First-principles data

At the r²SCAN on HSE06 geometries level, a substitutional Mg impurity at the Al site paired with a substitutional Y impurity at the Al site in α-Al₂O₃ [R-3c] (charge 0, spin 1/2, about C1 symmetry, nucleus: Al with 6 O at 1.85 to 1.96 Å, 1.96 Å from the atom with the most spin) (remark: the isotropic part lacks core polarization) shows an a_iso(²⁷Al) of -12.1 MHz and a ²⁷Al dipolar hyperfine coupling b (A∥ = a_iso + 2b) of 1.62 MHz.

At the r²SCAN on HSE06 geometries level, a substitutional Hf impurity at the Al site paired with a N monovacancy in AlN (charge +1, spin 1/2, about Cs symmetry, nucleus: Al with 3 N at 1.88 to 1.91 Å, 3.01 Å from the atom with the most spin, mean of 2 alike) (remark: the isotropic part lacks core polarization) shows an a_iso(²⁷Al) of 156 MHz and a ²⁷Al dipolar hyperfine coupling b (A∥ = a_iso + 2b) of 14.0 MHz.